Q: What does PBE0-D3(BJ)//ωB97X-D3(BJ) give for the gas-phase dissociative ionization e⁻ + AsMe2(OiPr) → AsMe2⁺ + OiPr + 2 e⁻ (remark: not checked against measurements)?
A: The 0 K thermochemical threshold energy is 10.83 eV.